With r²SCAN, we obtain for LuSr$_2$SbO$_6$ in R$\bar{3}$ a formation energy of -2.95 eV per atom.
Calculations on Zr$_2$CeO$_6$ in Pca2$_1$ with PBEsol yield a least principal strain coefficient in a field along the polar axis of -2.3 pC/N, a largest coupling of a shear thickness vibration of 1.5 %, a largest transverse coefficient e31,f of a clamped film of 1.30 C/m² and a largest harvesting figure e31,f²/ε of 6.1 GPa.
With r²SCAN, we obtain for KMn2AsSe in I4mm a density of 4.14 g/cm³ and a cohesive energy of 3.44 eV/atom.
With r²SCAN, we obtain for Ac2Zr3O9 in P-3c1 a volume of 15.2 Å³ per atom.
With r2SCAN+rVV10, we obtain for SnPbTlTe$_3$ in P3m1 a formation energy of -0.34 eV per atom.
With r2SCAN, from the optical spectrum, we obtain for PtGe in P6$_3$/mmc a plasma energy of the free electrons of 7.52 eV.
Calculations on PtSn4 in Ccce with r²SCAN yield a density of 9.29 g/cm³, an energy above competing phases of 43 meV/atom, a cohesive energy of 3.96 eV/atom and a states at Fermi level of 0.29 per eV per atom.
Calculations on PdNaPCl$_6$ in P$\bar{1}$ with r2SCAN+rVV10 yield a formation energy of -1.12 eV per atom.
With r²SCAN, we obtain for Pd2GaAl in P4/mmm a magnetic moment of 0.00 μB per atom.
With r2SCAN+rVV10, we obtain for ReTaLu$_2$N$_6$ in Pc a formation energy of -1.22 eV per atom.
With r2SCAN+rVV10, we obtain for Tl$_6$Sr$_7$Br$_2$ in Fm$\bar{3}$m a highest plasma frequency of any direction of 2.11 eV and a difference between the highest and the lowest plasma frequency of 0.00 eV.
With r²SCAN, we obtain for Be$_2$MgN$_2$ in P$\bar{3}$m1 an electron effective mass of 0.60 electron masses.